DFT results

Crystal & Symmetry & Case & Theory & Computed energy band gap [eV] & lab value \\
\hline
Nb$_4$VIr$_5$ & P4/mmm, #123 & (110) surface plane, slab thickness = 6.0 Å & HSE06 & 0.0 & - \\
Ruddlesden-Popper Ba$_2$SnO$_4$ & - & (100) surface plane, slab thickness = 6.2 Å & HSE12 & 3.5 & - \\
LaPtAs & P-6m2, #187 & (11-20) surface plane, slab thickness = 10.8 Å & PBEsol & 0.0 & - \\
CdPb$_3$Ta$_4$O$_{14}$ & R-3m, #166 & - & HSE06 & 3.0 & - \\
Fe3In4 & C2/m & - & PBEsol+DMFT & 0.0 & - \\
Nb$_5$TiC$_6$ & C2/m, #12 & (010) surface plane, slab thickness = 9.4 Å & HSE06 & 0.0 & - \\
Fe$_3$Al & I4/mmm, #139 & (100) surface plane, slab thickness = 6.0 Å & HISS & 0.0 & bulk Fe3Al (Fm-3m): band gap = 0 eV (metallic, no gap) \\
wurtzite CdO & - & (11-20) surface plane, slab thickness = 5.4 Å & HSEsol & 2.1 & bulk CdO (Fm-3m): optical gap = 2.3 eV \\
Cs$_2$TiBr$_5$I & I4mm, #107 & (100) surface plane, slab thickness = 15.3 Å & HSE06 & 2.4 & - \\
Pt$_6$AuCu$_5$ & Immm, #71 & (001) surface plane, slab thickness = 11.6 Å & HSE06 & 0.0 & - \\
rocksalt KCl & - & - & LAK & 5.8 & band gap = 8.7 eV \\
VIr$_2$Zn & P4/mmm, #123 & (110) surface plane, slab thickness = 5.9 Å & HSEsol & 0.0 & - \\
MgTiIrAl & F-43m, #216 & (110) surface plane, slab thickness = 4.4 Å & WC & 0.0 & - \\
Mo$_2$PtC & P-3m1, #164 & - & r²SCAN+SOC & 0.0 & - \\
MnFeS$_2$ & P-4m2, #115 & - & HSE06+D3(BJ) & 0.0 & - \\
RhCo8 & I4/mmm & (100) surface, 14.9 Å film & r²SCAN & 0.0 & - \\